Calculated properties

HfNb$_2$Pt (P4$_2$/mmc) by PET-OMat-S (machine-learned potential) (remark: without LO-TO splitting) => highest optical phonon frequency at Γ 277 cm-1
Hf$_2$AlC (R$\bar{3}$m), in the Hf$_2$GaC lattice by r2SCAN (remark: without LO-TO splitting) => highest optical phonon frequency at Γ 600 cm-1
Ba$_2$IrZnN (P4/mmm), -2% [110] uniaxial strain by N12 (remark: without LO-TO splitting) => highest optical phonon frequency at Γ 853 cm-1
LiC2HO2 (P-1) by r2SCAN (remark: without LO-TO splitting) => highest optical phonon frequency at Γ 3180 cm-1